CuGeAsS (R3m, rhombohedral) | r2SCAN | energy of formation: -0.26 eV per atom